First-principles data

crystal; system; method; remark; thermodynamic charge-state transition energy (+3/+2) measured from the valence band top of amorphous In₃GaZn₂O₈ [eV]
vacant O site with 2 N occupying 2 adjacent O sites, near the amorphous HfO₂/amorphous In₃GaZn₂O₈ interface; 0.1 Å into the a-HfO₂ from interface 1; r2SCAN; "one site in one model; one charge is only metastable; the glass itself may hold the carrier; the defect moves or rebonds away from this site; a nearby site is lower; a lower state of another sort isn't counted; includes a wider rearrangement of the stack; the same calculation in HSE06 missed its lab check"; 1.85